At the PBEsol level, TiRu2Ni (P4/mmm, tetragonal) shows a bulk modulus of 255 GPa.
At the LDA level, Cs2KAl3Bi3H3 (R3) shows a bulk modulus of 28 GPa.
At the PET-OMat-S (machine-learned potential) level, Ag2In2SeS3 (Pm) shows a bulk modulus of 34 GPa.
At the PBEsol level, ordered GaP0.6Sb0.4 (R3m, rhombohedral) shows a bulk modulus of 66 GPa.
According to PET-OMat-S (machine-learned potential), Ba2TiFeO6 (Fm-3m) has a bulk modulus of 132 GPa.
According to LDA, lutetium tantalate (LuTaO4) (I-4m2, tetragonal) (remark: doubtful: the cell is unstable against strain in DFT) has a bulk modulus of 186 GPa.
According to HSE06, LaPdGa2Si (I4mm, tetragonal) has a bulk modulus of 95 GPa.
At the PBEsol level, Mg3ZrRh4 (R-3m, rhombohedral) shows a bulk modulus of 143 GPa.